Computed values

According to HSE06+D3, MoSe2 [P-6m2] has a cell length a of 3.262 angstrom, a c-axis length of 7.139 angstrom, a ρ of 6.409 g/cm³, an avg. NN distance rNN of 2.506 angstrom, a minimum first-shell distance around Se of 2.506 angstrom and a longest Se bond length in the first coordination shell of 2.506 angstrom. Measurements on MoSe2 (P63/mmc) find a density of 6.9 g/cm³.
At the r2SCAN level, Cr4Sn [I4/m] shows an average DOS within approximately ±0.2 eV of the Fermi level of 0.476 states/eV per atom, a Voigt–Reuss–Hill shear modulus of 115.9 GPa, an isotropic Young's modulus in the Voigt–Reuss–Hill (VRH) scheme of 296.1 GPa, an elastic tensor component C11 of 374.4 GPa, an elastic tensor component C12 of 136.2 GPa and an elastic tensor component C13 of 147.4 GPa.
At the PET-OMat-S (machine-learned potential) level, Ru2RhNiAl4 [P4mm] shows a volume per atom of 13.2 A^3/atom.
According to r2SCAN+D3(BJ), C4H9NO4Se [Pc] (P = 3 GPa) has a volume per atom of 8.5 A^3/atom.
At the MACE-MPA-0 (machine-learned potential) level, CaGe4O9 [C2] shows a lowest zone-center optical phonon frequency (negative if imaginary) of 100.1 cm⁻¹.
According to r2SCAN, Zn2InP2 [I4/mmm] has a formation energy of -0.02 eV per atom.
According to rev-vdW-DF2+U, CsMnVF6 [P312] has a total magnetic moment per atom of 0.78 μ_B/atom.
At the BEEF-vdW level, La6PAs5 [C2/m] (shear strain of +3% between the [001] and [010] directions) shows a computed band gap Eg of 0.00 eV.
According to r2SCAN+D3(BJ), AgAuS2 [C2/m] ((010)-plane biaxial strain: +2.25%) has a volume per atom of 20.7 A^3/atom.
According to PBEsol, Ru11Si5 [Pm-3m] (lattice fixed to that of Fe11Si5) has an average DOS within approximately ±0.4 eV of the Fermi level of 0.712 states/eV per atom.
According to HSE06, ordered BaS0.25Se0.75 [Cmmm] has a computed band gap Eg of 2.90 eV.
According to HISS, C14H12N2S4 [P-1] (P = 2 GPa) has a computed min. direct gap of 1.990 eV.
At the PET-OMat-S+D3(BJ) (machine-learned potential) level, Mg2SnHgSe4 [C2/m] shows a formation energy of -0.74 eV per atom.
According to PBEsol, Ag2CuSn9 [C2/m] (remark: without LO-TO splitting) has a top zone-centre optical mode of 162 cm⁻¹.
According to r2SCAN, Bi2YS4I [C2/m] (remark: doubtful: it relaxed to a cell whose proportions differ from the given one's by over 8%) has a volume per atom of 27.8 A^3/atom.
According to HSE06, Ta4Ir5As5 [I-4] has a computed band gap Eg of 1.35 eV.